Simulation summary

BiAsO3 (P41, #76) (temperature: 300) was studied in Boltzmann equation in PET-MAD, on a structure that the potential relaxed and DFT didn't, where its wave-like tunneling fraction of κL at 300 K from the Boltzmann transport equation with a machine learning potential equals 27 %, its four-phonon scattering fraction for heat-carrying phonons at 300 K (BTE, MLIP) equals 9 % and its phonon MFP at 50% of cumulative κL at 300 K from the Boltzmann transport equation with an MLIP equals 14.2 nm.

Within Boltzmann equation in PET-MAD, on a structure that the potential relaxed and DFT didn't, BaHgTe2 (Pnma, #62) (temperature: 300) is found to have a wave-like tunneling fraction of κL at 300 K from the Boltzmann transport equation with a machine learning potential of 14 %, a four-phonon scattering fraction for heat-carrying phonons at 300 K (BTE, MLIP) of 12 % and a phonon MFP at 50% of cumulative κL at 300 K from the Boltzmann transport equation with an MLIP of 8.5 nm.